Computed values

amorphous Ni60Nb40 with one Ni atom replaced by P, averaged over the different sites | r2SCAN (remark: not checked against measurements; a learned potential made the glass; only 2 sites gave a value; sites were chosen for an easy hop of the host's atom) | barrier to hop into a neighbouring Ni vacancy: 0.25 eV